Calculated properties

Ga dangling bond back-bonded to three N atoms near the Al$_{2}$O$_{3}$/Al$_{0.25}$Ga$_{0.75}$N(0001) interface, 0.9 Å into the Al0.25Ga0.75N from interface 1, the Ga face, (0001), of Al0.25Ga0.75N against Al2O3, total charge 0, reaction: Ga• + HF → Ga-F + H by r²SCAN+rVV10 + transition-state theory with a kT/h prefactor (remark: one path at one site in one model; the released atom ends up bonded, not free; the reactants have a lower arrangement; not checked against measurements) -> common logarithm of the forward rate coefficient in s⁻¹, with zero-point correction, at 125 °C 5.5, common logarithm of the forward rate coefficient in s⁻¹, with zero-point correction, at 400 °C 8.8
non-defect Ga-O bond near the interface of a-InGaZn$_{4}$O$_{7}$ covered by a-Al$_{2}$O$_{3}$, 0.3 Å into the amorphous InGaZn4O7 from interface 1, total charge 0, reaction: Ga-O + H2 → Ga-H + H-O by HSE06 + transition-state theory with a kT/h prefactor (remark: one path at one site in one model; an end point may not be fully relaxed; not checked against measurements) -> common logarithm of the forward rate coefficient in s⁻¹, with zero-point correction, at 125 °C 1.1, common logarithm of the forward rate coefficient in s⁻¹, with zero-point correction, at 400 °C 6.2
an O vacancy near the interface of amorphous SiO2 on amorphous InGaZnO4, 3.3 Å into the amorphous InGaZnO4 from interface 1, total charge +1, reaction: H in the O vacancy → the vacancy + H on a nearby anion by HSE06 + transition-state theory with a kT/h prefactor (remark: one path at one site in one model; the reactants have a lower arrangement; not checked against measurements) -> common logarithm of the forward rate coefficient in s⁻¹, with zero-point correction, at 125 °C -2.1, common logarithm of the forward rate coefficient in s⁻¹, with zero-point correction, at 400 °C 4.2
N_2O≡Si dangling bond near the Si(001)/Si$_{4}$O$_{5}$N$_{2}$ interface, 4.1 Å into the amorphous Si4O5N2 from interface 1, total charge 0, reaction: Si-H + HF → Si-F + H2 by HISS + transition-state theory with a kT/h prefactor (remark: one path at one site in one model; an end point may not be fully relaxed; more than one step, with one saddle converged; not checked against measurements) -> common logarithm of the forward rate coefficient in s⁻¹, with zero-point correction, at 125 °C -0.7, common logarithm of the forward rate coefficient in s⁻¹, with zero-point correction, at 400 °C 5.1